{"formula": "ZrTiS6", "sg": "Pm", "xc": "LDA", "remark": "doubtful: it includes the strain energy of another functional's geometry", "mixing energy relative to TiS3 and ZrS3 in the P21/m structure [meV per atom]": 18.19}